{"compound": "Nb15In", "space_group": "Pm-3m", "method": "GGA-PBEsol", "V/N [Å³/atom]": 18}
{"compound": "InScY2Na4Te8", "space_group": "C2/m, No. 12", "method": "B1WC", "calculated min. direct gap [eV]": 0.244}
{"compound": "SiHBr3", "space_group": "P63, No. 173", "system": "at 8 GPa", "method": "vdW-DF-cx", "V/N [Å³/atom]": 20}
{"compound": "Ni2Fe2Re3", "space_group": "Imm2, No. 44", "system": "at 15 GPa", "method": "GGA-PBEsol", "calculated band gap Eg [eV]": 0.0}
{"compound": "RbFeCl3", "space_group": "Pm-3m", "method": "r2SCAN meta-GGA", "remark": "doubtful: the cells may be in different spin or electronic states, so their differences needn't come from the stated change", "V/N [Å³/atom]": 24}
{"compound": "V2ZnMg3O8", "space_group": "R-3m, No. 166", "system": "-2.4% uniaxial strain along [0001]", "method": "HSE06 hybrid DFT", "calculated band gap Eg [eV]": 0.0}
{"compound": "Al3BNP3", "space_group": "Cm, No. 8", "system": "-1% biaxial strain in the (010) plane", "method": "GGA-PBEsol", "absorption edge at α = 10 μm⁻¹ [eV]": 2.367, "reflectance R at λ = 589 nm [%]": 32.54, "index of refraction at 589 nm": 3.621, "extinction coefficient at 589 nm": 0.343, "index of refraction at 193 nm": 1.798, "extinction coefficient at 193 nm": 2.723}
{"compound": "Ti3TaP2", "space_group": "I4mm, No. 107", "method": "HSE06 hybrid DFT", "bulk modulus K [GPa]": 190}
{"compound": "Al3Ni5", "space_group": "Cmmm, No. 65", "method": "GGA-PBEsol", "V/N [Å³/atom]": 11}
{"compound": "Sr2Zn3Ga4Si", "space_group": "P-4m2", "system": "-0.8% biaxial strain in the (001) plane", "method": "r2SCAN meta-GGA", "V/N [Å³/atom]": 20}
{"compound": "MoW2NbS8", "space_group": "P3m1, No. 156", "system": "+1.2% uniaxial strain along [1-100]", "method": "r2SCAN+rVV10", "cell parameter a [Å]": 3.238, "c-axis lattice parameter [Å]": 24.72, "mass density [g/cm³]": 6.060, "⟨dNN⟩ [Å]": 2.422, "minimum first-shell distance around S [Å]": 2.411, "longest center-to-vertex distance in the S coordination polyhedron [Å]": 2.455}
{"compound": "MgHg3STe3", "space_group": "R3m", "method": "r2SCAN meta-GGA", "V/N [Å³/atom]": 33}
{"compound": "infinite-layer YNiO2", "space_group": "P4/mmm", "method": "r2SCAN+SOC", "remark": "doubtful", "magnetic moment [μ_B/atom]": 0.2}
{"compound": "Hg2STe", "space_group": "I-42d", "method": "DFT-LDA", "Voigt–Reuss–Hill shear modulus [GPa]": 14.89, "E_Hill [GPa]": 41.33, "elastic stiffness coefficient c11 [GPa]": 71.42, "elastic stiffness coefficient c33 [GPa]": 73.14, "elastic stiffness coefficient c44 [GPa]": 23.00, "aggregate shear-wave velocity VS [km/s]": 1.360}
{"compound": "Sr2MnO3", "space_group": "C2/c", "system": "+2% biaxial strain in the (001) plane", "method": "HSEsol", "remark": "not the ground state", "calculated band gap Eg [eV]": 2.2}
{"compound": "OsLaRa2O6", "space_group": "Fm-3m, No. 225", "system": "+2% biaxial strain in the (001) plane", "method": "GGA-PBEsol", "V/N [Å³/atom]": 16}